Simulation summary

CrW₃Si₈ in C222 / hybrid DFT (HSE06) (remark: doubtful: the cell and its end members may not have kept one structure) / CrSi₂–WSi₂ mixing energy (Fddd endmembers as reference): 14.18 meV atom⁻¹